First-principles data

VSn2 (#181), lattice fixed to that of NbSn2 by DFT-PBEsol -> magnetic moment 0.22 μB/atom
FeMnCo2Pt8 (P-31m) by DFT-PBEsol -> magnetic moment 1.05 μB/atom
V2Sn3Se10 (#164), under 8 GPa pressure by HLE17 -> magnetic moment 0.16 μB/atom
CaCrF6 (#166) by mBEEF -> magnetic moment 0.25 μB/atom